PBEsol on rescaled r2SCAN geometries run on Cu (space group Fm-3m), Mg-N pair (Mg on Cu's site and interstitial N), 108-site supercell (remark: not checked against measurements; only an order of magnitude, with no vibrational entropy) finished: log10 of the equilibrium association constant K = [XY]/([X][Y]) in dilute solution at 100 °C (pair and free-solute concentrations per host atom) = 5.4, log10 of the equilibrium association constant K = [XY]/([X][Y]) in dilute solution at 400 °C (pair and free-solute concentrations per host atom) = 3.3